Calculated properties

Compound; Case; Functional; Remark; Bader charge of Ru (ground state) [e]; Bader charge of Ru (with the core hole, counting its charge) [e]; Range of the initial-state Ru 3d5/2 shifts over the like atoms (highest less lowest) [eV]
clean Ru(0001); "surface Ru atom (bonded to 9 Ru, and to N of the adsorbate; 0.1 Å above the adsorbate-free surface's top heavy atom; one of 4 alike) beside reacted Ta(NMe2)5 (split into C8H24N4Ta (on Ru) and C2H6N (on Ru)), areal coverage of 0.99 per square nanometer"; r²SCAN on r²SCAN+rVV10 geometries; other products may be lower; 0.02; -0.24; 0.06